According to r2SCAN, the (10-10) face of RuIr (P-3m1) (9.4 Å slab) (remark: doubtful: it includes the strain energy of another functional's geometry) has an E_surf of 3.02 J/m².